PBEsol predicts that the (110) facet of ScAgZn2 in #225 (9.0-Å-thick slab) has a calculated band gap of 0.0 eV. HSE06 gives the (010) facet of PtAuAg2 in #12 (8.5-Å-thick slab) (remark: doubtful) a density of states within about 0.2 eV of the Fermi level of 0.268 states/eV per atom. SevenNet-0 (machine-learned potential) predicts that CaIn2PbBr6 in #146 has a shear modulus (Hill average) of 5.16 GPa, a Young's modulus (Hill average) of 14.36 GPa, an elastic constant C11 of 32.73 GPa, an elastic constant C12 of 23.55 GPa, an elastic constant C13 of 18.37 GPa and an elastic constant C33 of 22.04 GPa. PET-OMAD-S (machine-learned potential) predicts that the point defect Vac_Pd^{×} (site 2 of 3) in HfPd5In4 in #123 (40-atom simulation cell, with respect to the elemental phases) has a formation energy of 1.8 eV. r2SCAN+SOC predicts that Cl substituting for B in AlB2-type ScB2 in P6/mmm (1 in 16) has a substitution energy of 3.1 eV. HSE06 gives the (010) facet of Hf3Mo2Pd in #65 (20.6-Å-thick slab) a calculated band gap of 0.0 eV. HSE06 gives the (11-20) facet of Cd2ZnSe3 in #156 (6.3-Å-thick slab) an electron affinity of 3.8 eV. rev-vdW-DF2 predicts that Hg substituting for Al (site 3 of 6) in MnCu3Al6 in P3m1 (1 in 24) has a density of states within about 0.4 eV of the Fermi level of 0.374 states/eV per atom, a spin polarisation near the Fermi level of -35.82 % and a largest spin moment on one atom of 1.490 μB. HSE06+D3(BJ) gives Ga6S6TeSe2 in #12 a density of states within about 0.4 eV of the Fermi level of 0.135 states/eV per atom. HSE06 predicts that the (100) facet of In2Ga3Sb5 in #119 (8.9-Å-thick slab) has an ionization energy of 4.8 eV. r2SCAN+SOC gives CaIn3Bi2 in #15 (remark: doubtful: it includes the strain energy of another functional's geometry) a formation energy of -0.3 eV/atom. HSE12 predicts that Ag3AuHg2O8 in #2 has a calculated band gap of 2.2 eV. r2SCAN+rVV10 predicts that YTi2Co2 in #139 has a density of states within about 0.2 eV of the Fermi level of 0.735 states/eV per atom. r²SCAN predicts that the (110) facet of Cu8Sb in #139 (11.0-Å-thick slab) has a surface energy of 1.8 J/m2. PBEsol predicts that the (11-20) facet of BaMg2Zn2Ge2 in #166 (6.7-Å-thick slab) has a surface energy of 0.6 J/m2. revTPSS gives the point defect Cd_In in InBiTe2 in #160 (1 out of 7) (remark: doubtful: it includes the strain energy of another functional's geometry) a substitution energy of 0.4 eV. rVV10 gives a sheet of TiSnSSe3 in #8 (1L nanosheet) a cleavage energy of 0.4 J/m2. HSE06 gives the (001) facet of uranium dodecaboride in #225 (3.7-Å-thick slab) a density of states within about 0.2 eV of the Fermi level of 0.227 states/eV per atom. HSE06 predicts that VW2GeSi5 in I4mm has a density of states within about 0.4 eV of the Fermi level of 0.202 states/eV per atom. MS1 gives a sheet of InAlSe3 (remark: doubtful) an electron affinity of 4.8 eV. MACE-MPA-0 (machine-learned potential) predicts that the (010) facet of Ca7Pd2Au2 in #44 (22.9-Å-thick slab) has a surface energy of 0.6 J/m2. r2SCAN+D3(BJ) predicts that the point defect Ge_Al (site 2 of 2) in Ga4Al4PAs7 in #146 (1 out of 8) (remark: doubtful) has a net spin moment of the cell of 0.926 μB. PET-OMat-S (machine-learned potential) predicts that the point defect Te_Bi (site 2 of 2) in LaY5Bi6 in #12 (1 out of 18) has a substitution energy of -1.2 eV. LDA predicts that CdMnBr4 in #166 has a largest spin moment on one atom of 4.335 μB. PBEsol gives RbMgBi in #129 a volume of 35 Å³/atom. HSE06 predicts that the (001) facet of HfMoGe in #62 (12.4-Å-thick slab) has a work function of 4.4 eV. TM predicts that S substituting for N (next to 3 Hf and 3 Sc) in Sc4Hf3TaN8 in R-3m (1 in 16) has a density of states within about 0.4 eV of the Fermi level of 0.267 states/eV per atom. PBEsol predicts that Mg2MnI3Br3 in #1 (remark: doubtful) has a hole mass (harmonic mean over directions) of 0.953 m_e. HSE06 predicts that the (100) facet of Sc2Co2Si in #71 (5.6-Å-thick slab) has a calculated band gap of 0.0 eV. r²SCAN predicts that the point defect Ga_Pt^{×} in RhPt2Ga2 in #164 (45-atom simulation cell, with respect to the elemental phases) has a formation energy of 1.5 eV. rVV10 gives the point defect Vac_Cl^{×} in Al2Te2ClBr in #8 (36-atom simulation cell, with respect to the elemental phases) a formation energy of 3.4 eV. PBEsol predicts that a (100) film of Sc3SiSe (about 15 Å thick (on the ordered crystal's own axes)) has a density of states within about 0.2 eV of the Fermi level of 1.142 states/eV per atom.